G0W0 with spin-orbit coupling run on Pb₃Cd₄Te₅F₄ (#115) finished: theoretical energy gap = 1.9 eV
r2SCAN meta-GGA run on YB₃ (#38) finished: theoretical energy gap = 0.0 eV
r2SCAN meta-GGA run on Zr₂AlB₂ (#187) finished: theoretical energy gap = 0.0 eV
HSE06 hybrid DFT run on V₂SiO₄ (#74) finished: theoretical energy gap = 2.9 eV